Crystal & Symmetry & System & Method & VBM depth below vacuum [eV] \\
\hline
monoclinic BaAgBiSe$_{3}$(010) surface & P2$_{1}$/m, no. 11 & 8.5-Å-thick slab & HISS & 5.58 \\